DFT results

| Formula | Symmetry | System | Theory | Remark | Result |
|---|---|---|---|---|---|
| wurtzite GaN | P63mc | F on N's site next to a vacancy of Ga, charge +2, spin 3/2, about Cs symmetry, nucleus: N with 4 Ga at 1.94 to 1.96 Å, 2.98 Å from the atom with the most spin, mean of 2 alike | DD-PBE0 on HSE06 geometries | a state with opposed spins is lower; the ground state is unsure | ¹⁴N isotropic hyperfine coupling constant 1.54 MHz; b(¹⁴N) in A∥ = a + 2b 0.88 MHz; ¹⁴N nuclear quadrupole coupling constant 0.16 MHz; Voronoi atomic spin population ρ 0.047 electrons |
| 4H-CSi | - | H_i–Vac_C complex, charge-state-specific ground-state geometry | hybrid DFT (HSE06) | it may have changed its form; not checked against measurements | ε(+1/0) − E_VBM at -2% biaxial (001) strain 2.048 eV; ε(+1/0) − E_VBM at +2% biaxial (001) strain 2.015 eV |
| bare MgO(100) | - | surface Mg atom (bonded to 5 O, and to Cl of the adsorbate; 0.1 Å above the adsorbate-free surface's top heavy atom; one of 3 alike) beside intact adsorbed BCl3, coverage 0.71 per nm² | r²SCAN on r²SCAN+rVV10 geometries | a bond of the surface opens | ground-state Bader charge of Mg 1.68 e; q_Bader(Mg) with the core hole (hole charge included) 2.26 e; spread of the Mg 2p3/2 initial-state shifts across like atoms (highest minus lowest) 0.25 eV |
| zinc-blende Ge0.5Si0.5 | - | W_i center | hybrid DFT (HSE06) | this charge state isn't settled | nearest-neighbour W–Si distance, charge state +2 2.41 angstrom |
| AlN | P63mc | substitutional Tl on the Al site at the (11-20) prismatic stacking fault, R = 1/2[1-101], q = 0 | HSE06 on r²SCAN geometries | not checked against measurements | segregation energy at the site closest to the fault plane (negative = bound) -0.403 eV |
| Ru2Si | Pnma | silicon atoms randomly occupying ruthenium lattice sites, mean over directions with stationary atoms, defect-to-lattice-site ratio 6.2:100, or 9% of the ruthenium positions | PBEsol + Kubo-Greenwood | not checked against measurements | residual (zero-temperature) resistivity 178 micro-ohm cm; concentration-normalised residual resistivity of the defects 28 μΩ cm per % of sites |
| Al(CH3)Cl2 on Cu(111) | - | - | detailed balance with unit sticking on rev-vdW-DF2 | this method missed its lab check on binding energies | lg(k_des/s⁻¹) at T = 200 °C 4.6; lg(k_des/s⁻¹) at T = 300 °C 6.6; lg(k_des/s⁻¹) at T = 400 °C 8.1 |
| reaction Ru(EtCp)* → Ru* + (EtCp)* on Al-terminated RuAl(100) | - | - | harmonic transition-state theory on r²SCAN+rVV10//rev-vdW-DF2 | the same calculation in rev-vdW-DF2 missed its lab check on barriers; no saddle, and the path may rise further | log10 of the forward rate constant in s⁻¹ at 200 °C -7.0; log10 of the forward rate constant in s⁻¹ at 300 °C -3.4; log10 of the forward rate constant in s⁻¹ at 400 °C -1.0; log10(k_rev/s⁻¹) at 300 °C, per site at unit coverages 11.7 |
| OH-terminated α-cristobalite SiO2(101) (4.9 single silanols/nm²) | - | etch step (*NH)2(*O)SiF + HF(g) + H2O(g) → (*NH)(*O)SiF2···*NH2 + H2O(g) (HF adding across the Si-N back bond, with H2O as the proton's relay; NH in place of two of the site's O neighbours), surface area of 1.63 nm² per cell | rev-vdW-DF2//r²SCAN+rVV10 | r2SCAN+rVV10 missed its lab check on barriers | barrier height measured from the adsorbed state 0.84 eV; transition-state energy vs. reactants at infinite separation -0.36 eV; Ea,rev (from the adsorbed products) 0.51 eV |
| Mg substituting for one Al atom at a depth of 2.5 Å in Al/Sc-terminated Al3Sc(111) | - | - | rev-vdW-DF2 | - | Mg height above the topmost atoms of the clean surface -2.47 angstrom; Mg displacement from the ideal lattice site 0.04 angstrom; nearest-neighbor Mg–Al distance 2.87 angstrom; nearest-neighbor Mg–Sc distance 2.92 angstrom; Mg Bader charge 1.31 e; largest atomic displacement in the host lattice 0.14 angstrom |
| clean (001) surface of C54-TiSi2 | - | reaction [CH3O]* + Ru(tmm)(CO)3 → [CH3O]Ru(tmm)(CO)2* + CO (Ru(tmm)(CO)3 = tricarbonyl(trimethylenemethane)ruthenium) at a full inhibitor layer of trimethoxy(propyl)silane (bound by Si(nPr)(OMe)3 → SiC5H13O2* + CH3O*; 1.3 per nm²), A = 1.57 nm² per cell | r²SCAN+rVV10 | a spectator ligand has slipped on or left its metal; an unconfirmed saddle; the slab has a lower form | length of the reacting Ru–O bond in the transition-state structure 2.68 angstrom; length of the reacting Ru–C bond in the transition-state structure 2.86 angstrom |
| HfCp2Cl2 adsorbed on bare Mo(110) | - | coverage 0.89 per nm², reacted: split into HfC10H9Cl (on Mo), H (on Mo) and Cl (on Mo), 1 Hf-Cl and 1 C-H bonds opened | rev-vdW-DF2 | the same calculation in r2SCAN+rVV10 missed its lab check; other products may be lower | adsorption energy with surface reaction, referenced to the gas-phase molecule (exothermic negative) -3.45 eV |
| clean Ru(0001) | - | (cyclopentadienyl)tris(dimethylamido)hafnium adsorbed on a full inhibitor layer of pivalic acid (bound by tBuCOOH → C5H9O2* + ½ H2; 3.8 per nm²), 1.57 nm² periodic slab, gas held at 10 Pa | transition-state theory on rev-vdW-DF2//r²SCAN+rVV10 | not checked against measurements; with estimated vibrations | log10 of the fractional coverage of physisorbed or chemisorbed intact molecules in equilibrium with the gas at 250 °C, not counting reactions -10.8 |
| dissociative ionization of gaseous SbCl5 into SbCl4 + Cl⁺ + 2 e⁻ by electron impact | - | - | PBE0-D3(BJ)//ωB97X-D3(BJ) | not checked against measurements | 0 K thermochemical threshold energy 15.29 eV |
| molecule of H2 occupying an interstice of a low-density amorphous InGaZnO4 network (mass density 5.53 g/cm³) | - | averaged over sites bordering voids | HSE06 (relaxed in HSE06) + transition-state theory with r²SCAN prefactors | a learned potential made the glass; not checked against measurements | log10 of the rate per second for H2 converting to one H on a metal site and a hydroxyl, lowest-barrier path, charge 0, at 100 °C 2.9; log10 of the rate per second for H2 converting to one H on a metal site and a hydroxyl, lowest-barrier path, charge 0, at 250 °C 5.3; log10 of the rate per second for H2 converting to one H on a metal site and a hydroxyl, lowest-barrier path, charge 0, at 400 °C 6.6 |
| a-SiCN:H with 39 at.% H (modeled as Si36N22C28H54) | - | reaction Si-CH3 + NH3 → Si-NH2 + CH4 of one molecule with one Si-CH3 bond, one bond chosen for a low TS, 1.86 Å long, coordination 2 N + 2 C at the attacked Si and 3 H + 1 Si at the leaving C, angles to the bond at that C 110°, 111°, 112° | transition-state theory on r²SCAN+rVV10 | not checked against measurements; the glass is a bond-switching model; may be several orders of magnitude too high; no tunnelling or back reaction | log10 of the first-order rate constant in s⁻¹ at 25 °C for a molecule adjacent to the bond -21.5; decadic logarithm of the rate in s⁻¹, normalised per bond, with the dissolved molecules in equilibrium with 1 bar of gas at 25 °C -22.2 |
| CuCl + SiH2Cl2 → Cu(SiHCl2) + HCl (silylation, gas phase) | - | - | transition-state theory with Eckart tunneling on ωB97M-V//ωB97X-D3(BJ) | not checked against measurements | log10(k∞/cm³ molecule⁻¹ s⁻¹) at 100 °C -26.0; log10(k∞/cm³ molecule⁻¹ s⁻¹) at 200 °C -23.2; log10(k∞/cm³ molecule⁻¹ s⁻¹) at 300 °C -21.4; log10(k∞/cm³ molecule⁻¹ s⁻¹) at 400 °C -20.1 |
| gaseous SeMe(NHMe)⁺ | - | doublet, cation of: methyl(methylamido)selenium | ωB97X-D3(BJ) | - | zero-point vibrational energy (ZPVE) 2.510 eV |
| BeRh | Pm-3m | monocrystalline, zero surface specularity, mean over crystallographic orientations | PBEsol + a Boltzmann size-effect model | not checked against measurements; its bulk resistivity comes from a calculation that missed its lab check | 295 K resistivity of a square nanowire, 5 nm × 5 nm cross-section 16.4 micro-ohm cm; 295 K resistivity of a square nanowire, 10 nm × 10 nm cross-section 11.1 micro-ohm cm; 295 K resistivity of a square nanowire, 20 nm × 20 nm cross-section 8.40 micro-ohm cm; 295 K resistivity of a square nanowire, 50 nm × 50 nm cross-section 6.86 micro-ohm cm |
| the gas-phase dissociative electron attachment e⁻ + ZrF(OH) → Zr(OH)⁻ + F | - | - | B2GP-PLYP-D3(BJ)//ωB97X-D3(BJ) | not checked against measurements; a ground state's spin is unsure; spin-contaminated | 0 K thermochemical threshold energy 6.31 eV |
| surface reaction Mo(NH3)Cl(ads) → Mo(NH2)Cl(ads) + H(ads) on the Mo/N-terminated (001) plane of β-Mo2N | - | - | rev-vdW-DF2 | this method missed its lab check | activation energy from the adsorbed reactant 0.69 eV |
| the reaction CH2* → CH* + H* on Si-terminated TaSi2(10-12) | - | - | harmonic transition-state theory on optB88-vdW//rev-vdW-DF2 | the same calculation in rev-vdW-DF2 missed its lab check on barriers | log10(k_rev/s⁻¹) at 300 °C, per site at unit coverages 6.9 |
| the gas-phase dissociative electron attachment e⁻ + WOI → WI⁻ + O | - | - | r²SCAN-D4//ωB97X-D3(BJ) | not checked against measurements; a ground state's spin is unsure | 0 K thermochemical threshold energy 6.18 eV |
| aqueous [CdF2(H2O)4] | - | distorted octahedral, singlet | B3LYP-D4/C-PCM with no outer waters | - | O-H bond distance (most positive H) 0.971 angstrom; zero-point energy correction 257.3 kJ/mol; CN(Cd) 6 |